Computed values

With HSEsol+SOC, we obtain for Ti6CoBi (Pm-3) (at 6 GPa) an atomic volume of 15.3 Å³/atom.

Calculations on PbTaNbV$_{2}$O$_{11}$ (R3m) with TASK yield a m$_{h}$* (harmonic average over directions) of 2.114 m_e.

Calculations on MgCuS$_{2}$ (P3m1) with PET-MAD-S 1.6 (machine-learned potential) yield an elastic constant C$_{44}$ of 13.99 GPa and a Poisson's ratio (Hill) of 0.374.

With rev-vdW-DF2, we obtain for CdI2-type hafnium(IV) sulfide (ε_[0001] = -1%, uniaxial) a CBM effective mass of 0.57 m_e.

With LDA, we obtain for ordered Ba$_{0.5}$Ca$_{0.5}$F (R$\bar{3}$m) (remark: without LO-TO splitting) a highest phonon wavenumber at q = 0 (without LO–TO splitting) of 354 cm^-1.

Calculations on Ta2Co (I4/mcm) (+3% uniaxial strain along [110]) with HSE06 (remark: doubtful: the average over energy may be far from the value at the Fermi level itself, and can even change the other way) yield an electronic density of states near the Fermi level (within about 0.2 eV) of 0.581 states/eV per atom.

With HSE06, we obtain for MnIr3O8 (R-3m) (+2% uniaxial strain along [11-20]) (remark: doubtful: the cells may be in different spin or electronic states, so their differences needn't come from the stated change) a magnetic moment per atom of 0.21 μB per atom.

With GW (G0W0@r2SCAN), we obtain for SrMg3PbN4 (P1) (Cm order with 36% unlike pairs) (remark: doubtful: a label or description may not fit the structure that was computed) a theoretical E$_{g}$ of 1.26 eV.

Calculations on Ru$_{2}$TaVO$_{8}$ (Imm2) (biaxial ε$_{∥}$ = +2.4%, (010) plane) with BLYP yield a theoretical E$_{g}$ of 0.00 eV.

With LDA, we obtain for manganese(II) selenate (MnSeO$_{4}$) (Cmcm) a max. atomic spin moment m$_{s}$ of 4.331 Bohr magnetons. As measured, MnSeO4 (Cmcm) has an ordered moment of 4.76 μB (α, NiSO4 type, for Mn, 5 K, neutron diffraction).

With GGA-PBEsol, we obtain for rhombohedral InGaAl3Sb5 (R3m, rhombohedral) (R3m ordering, 29% unlike pairs) an energy per atom referenced to the R3m-ordered phase with 14% unlike pairs of -0.430 meV/atom.

Calculations on AgCuBi (I4/mmm) with GGA-PBEsol yield an atomic volume of 19.5 Å³/atom.

With B1WC, we obtain for Mg$_{2}$SnS$_{4}$ (I$\bar{4}$2m) (biaxial ε$_{∥}$ = +2.4%, (100) plane) a theoretical direct gap E$_{g}$,dir of 3.553 eV. Experiment gives unstrained Mg2SnS4 (orthorhombic, Pnma) a band gap of 2.05 eV (approximate).

With WC, we obtain for Fe$_{5}$Si (P$\bar{3}$m1) an electronic density of states near the Fermi level (within about 0.2 eV) of 0.751 states/eV per atom, a spin polarisation of the electronic states near the Fermi level of -20.38 % and a max. atomic spin moment m$_{s}$ of 2.367 Bohr magnetons.

With SevenNet-l3i5 (machine-learned potential), we obtain for ZrPd$_{2}$Cu (I4/mmm) (remark: without LO-TO splitting) a highest phonon wavenumber at q = 0 (without LO–TO splitting) of 185 cm^-1.

With HSE06+D3(BJ), we obtain for As4Se2S3 (C2/c) (-3.6% uniaxial strain along [100]) (remark: doubtful) an extinction coefficient at 589 nm of 0.490.

With r2SCAN+rVV10, we obtain for Ta$_{6}$InBi (Pm$\bar{3}$) an electronic density of states near the Fermi level (within about 0.2 eV) of 1.103 states/eV per atom.

Calculations on Mg$_{2}$AgGaTe$_{3}$Se (Cc) with PET-OMat-S (machine-learned potential) yield a polycrystalline transverse sound velocity of 1.770 km/s and a θ$_{D}$^el of 187.5 K.

Calculations on trigonal HgB2C8N8 (P-3m1) (at the lattice parameters of ZnB2C8N8) with PBEsol+D3(BJ) yield a theoretical direct gap E$_{g}$,dir of 4.219 eV.

Calculations on CeNi2Al3 (P6/mmm) with r²SCAN yield an atomic volume of 16.0 Å³/atom.

Calculations on V$_{4}$TaC$_{5}$ (I4/m) with PET-OMat-S (machine-learned potential) yield a G$_{VRH}$ of 191.0 GPa, a Hill Young's modulus E$_{H}$ of 465.8 GPa, an elastic constant C$_{11}$ of 558.7 GPa, an elastic constant C$_{12}$ of 142.1 GPa, an elastic constant C$_{13}$ of 124.7 GPa and an elastic constant C$_{33}$ of 589.5 GPa.

Calculations on LuMn$_{2}$Sn$_{2}$ (I4/mmm) with HISS (remark: not the ground state) yield a theoretical E$_{g}$ of 0.00 eV.

Calculations on Fe$_{5}$GaSn$_{2}$ (I4/mmm) with GGA-PBEsol yield a magnetic moment per atom of 0.94 μB per atom.

Calculations on Ca$_{2}$Pt$_{2}$Pd$_{2}$P$_{3}$ (I$\bar{4}$m2) with r²SCAN yield an atomic volume of 17.9 Å³/atom.